According to DFT-LDA, Pt3Pd4Sn [C2/m] has a density of states within about 0.2 eV of the Fermi level of 1.088 states/eV per atom.
According to r2SCAN+D4, C28H12F4N4O2S2 [P-1, triclinic] (under 4 GPa) (remark: doubtful) has a hole mass (harmonic mean over directions) of 0.891 m_e.